Computed values

Formula & System & Method & Remark & Result \\
\hline
iPrOH adsorbed on hydroxylated rutile SnO2(110), with 4.7 terminal OH and 4.7 bridging OH per nm² & not dissociated, surface concentration 0.78E14 cm-2 & RPBE-D3//r²SCAN+rVV10 & not checked against measurements; depends on the slab's thickness & ΔE_ads (negative means binding) -0.67 eV \\
monoclinic HfO2 & Mn on the Hf site, charge +1, spin 2, about C1 symmetry, nucleus: O with 3 Hf at 2.05 to 2.14 Å, 5.19 Å from the atom with the most spin & DD-PBE0 on HSE06 geometries & the ground state is unsure & Fermi contact hyperfine coupling a_iso of ¹⁷O -2.88 MHz; ¹⁷O anisotropic HFCC A_aniso (A∥ = A_iso + 2A_aniso) -3.64 MHz; Voronoi atomic spin population ρ 0.084 electrons \\